DFT results

Compound & Space group & System & Method & Remark & Result & experiment \\
\hline
KGaF4 & I-4m2 & (100) surface, 11.2 Å film & DFT-LDA & - & ionization potential 8.9 eV & - \\
GaAl5As6 & No. 25 & - & GGA-PBE & - & total (electronic + ionic) dielectric constant 12 & - \\
ordered Ni2Ge0.5Si0.5 & - & (010) film, thickness t ≈ 10 Å (ordered-cell indices) & GGA-PBE & - & electronic density of states near the Fermi level (within about 0.2 eV) 0.625 states/eV per atom & - \\
YTeCl & No. 186 & - & rSCAN & - & theoretical band-gap energy 1.9 eV & - \\
LuScSi2O7 & No. 5 & Ca_Sc, on 1 of 4 sublattice sites & GGA-PBE & - & substitution energy E_sub 3.5 eV & - \\
rhombohedral In2O3 & - & (0001) slab, t_film = 4.9 Å & HSE06@PBE & - & theoretical minimum vertical band gap 2.688 eV & bulk In2O3 (Ia-3): band gap = 2.6 eV \\
Cd2HgS3 & No. 8 & - & GGA-PBEsol & - & theoretical maximum bandgap in the neighbourhood of the Fermi energy 0.362 eV; theoretical energy of the lowest unoccupied state relative to the highest occupied state 0.362 eV & - \\
H4FeMnO4 & No. 10 & sheet, N = 2 layers & r2SCAN+rVV10 & not the ground state & maximum atom-resolved spin moment 4.266 μ_B & - \\
TiWCo6 & No. 123 & Zr_Ti, on 1 of 4 sublattice sites & GGA-PBE & - & unit-cell parameter a 5.083 Å; unit-cell parameter c 3.604 Å; doped-site bond distance d_avg, averaged over the 12 nearest neighbours 2.603 Å; change in average atomic volume 1.473 % & - \\
Sn3C2Ge & P3m1 & B substituting for C (site 1 of 4), 25% B & MS2 & - & electronic density of states near the Fermi level (within about 0.4 eV) 0.171 states/eV per atom & - \\
MnP & - & (100) film, ≈8-Å-thick layer & DFT-LDA & - & electronic density of states near the Fermi level (within about 0.2 eV) 0.766 states/eV per atom; degree of spin polarisation around E_F -12.86 %; maximum atom-resolved spin moment 2.579 μ_B & - \\
TiTaNbC3 & No. 107 & (110) slab, t_film = 4.4 Å & GGA-PBE & - & surface energy per unit area 1.7 J m-2 & - \\
MgZnSSe & P3m1 & (11-20) surface, 12.1 Å film & HSE06@PBE & - & theoretical band-gap energy 3.3 eV & - \\
GeAsSe & - & Ge_As^0 in a sheet, supercell of 24 atoms & rSCAN & doubtful & CBM depth below vacuum 4.9 eV & - \\
WC-type TaC & No. 187 & (11-20) slab, t_film = 10.6 Å & RPBE & doubtful: it includes the strain energy of another functional's geometry & surface energy per unit area 2.6 J m-2 & TaC (phase not stated): mean surface energy = 1.29 J/m² (1373 K) \\
ordered Ta0.5Nb0.5Ru & No. 123 & - & GGA-PBE & doubtful & average Fermi velocity 3.701 10⁵ m/s & - \\
ScAlO3 & No. 161 & Sc_Al^0, 40-atom supercell, referenced to the pure elements & r²SCAN & doubtful: it includes the strain energy of another functional's geometry & defect formation enthalpy ΔH_f -0.9 eV & - \\
ordered In0.5Ga0.5Sb & No. 156 & (11-20) slab, t_film = 9.1 Å & HSE & - & CBM depth below vacuum 3.7 eV & - \\
CuIrAl & No. 47 & C_i^0, 24-atom supercell, referenced to the pure elements & PET-MAD-S 1.6 (machine-learned potential) & - & defect formation enthalpy ΔH_f 0.9 eV & - \\
Y2GeSiO7 & No. 8 & F_O (site 5 of 5), on 1 of 21 sublattice sites & SevenNet-l3i5+D3(BJ) (machine-learned potential) & - & substitution energy E_sub 1.0 eV & - \\
Ag2CuSn & Pmn21 & (100) surface, 4.6 Å film & GGA-PBEsol & - & electronic density of states near the Fermi level (within about 0.2 eV) 0.496 states/eV per atom & - \\
WV3O8 & No. 25 & N_O (site 5 of 6), dopant: N, 12.5% & r²SCAN & - & electronic density of states near the Fermi level (within about 0.4 eV) 0.284 states/eV per atom; degree of spin polarisation around E_F 84.23 %; total spin moment per cell 3.973 μ_B; maximum atom-resolved spin moment 1.368 μ_B & - \\
GeSi2N4 & No. 9 & In_Ge, on 1 of 4 sublattice sites & GGA-PBE & - & theoretical maximum bandgap in the neighbourhood of the Fermi energy 3.225 eV; theoretical energy of the lowest unoccupied state relative to the highest occupied state 0.000 eV & - \\
ordered Si0.5Ge0.3Sn0.2 & No. 160 & - & PET-OMat-S (machine-learned potential) & - & elastic tensor component C44 34.69 GPa; polycrystalline Poisson's ratio ν (Hill average) 0.240; empirically estimated Vickers hardness 5.816 GPa & - \\
NbMoSe2S2 & No. 187 & Bi_S, dopant: Bi, 25% & GGA-PBE & - & electronic density of states near the Fermi level (within about 0.4 eV) 0.519 states/eV per atom & - \\
SnGe2O6 & No. 5 & - & rigid-ion Morse (force field) & - & bulk elastic modulus 9 GPa & - \\
L10 MnGa & No. 123 & (110) slab, t_film = 5.6 Å & DFT-LDA & - & electronic density of states near the Fermi level (within about 0.2 eV) 0.796 states/eV per atom; degree of spin polarisation around E_F -1.77 %; maximum atom-resolved spin moment 2.468 μ_B & - \\
Zr3C2N & No. 71 & - & GGA-PBE & - & crystal density 6.758 g/cc; average nearest-neighbor distance 2.330 Å; unit-cell parameter a 3.307 Å; b 4.668 Å; unit-cell parameter c 9.923 Å; mean nearest-neighbour (NN) distance of nitrogen for a coordination number of 6 2.341 Å & - \\
Sb2Te3 & No. 71 & (100) slab, t_film = 6.5 Å & GGA-PBEsol & doubtful & electronic density of states near the Fermi level (within about 0.2 eV) 0.399 states/eV per atom & - \\
Cu4OSe & No. 215 & - & r2SCAN+rVV10 & - & E_form -0.2 eV atom⁻¹ & - \\
In2AlGaP3As & No. 38 & Al_In^0, 32-atom supercell, referenced to the pure elements & DFT-LDA & doubtful: it includes the strain energy of another functional's geometry & defect formation enthalpy ΔH_f -0.6 eV & - \\
Cd5HgS6 & No. 156 & - & HSE & - & theoretical maximum bandgap in the neighbourhood of the Fermi energy 1.698 eV; theoretical energy of the lowest unoccupied state relative to the highest occupied state 1.698 eV & - \\